DFT results

Pb2SSe (space group Pmn21), (100) surface, 8.6 Å film by DFT (PBEsol) => mean NN distance 2.781 Å, z_max − z_min of the slab's atomic positions 6.433 Å, closest atom–atom distance 2.726 Å
Zr2GeSiO8 (space group #35), neutral O-site vacancy (site 2 of 4), relative to the pure elements, supercell of 24 atoms by MACE-MPA-0 (machine-learned potential) => formation energy E_f 3.49 eV